{"formula": "Pd7InSb2P2", "sg": "I4/mmm", "xc": "DFT-r2SCAN", "absorptive part of the interband relative permittivity at 3 eV": 9.1, "absorptive part of the interband relative permittivity at 5 eV": 4.9}
{"formula": "RbH2BrF8", "sg": "C2/m", "xc": "DFT-r2SCAN", "F 2p electron count per atom (filled states)": 5.5, "occupied F 2p band center relative to the valence band maximum [eV]": -2.84}